Simulation summary

crystal & symmetry & system & method & result \\
\hline
Ta4WTiC6 & P3m1 & - & r²SCAN & near-Fermi-level density of states (DOS, window half-width ≈ 0.4 eV) 0.300 states/eV per atom \\
tetragonal NbCuAl & No. 107 & (100) slab, 4.3 Å thin film & r²SCAN & E$_{surf}$ 2.22 J/m^2 \\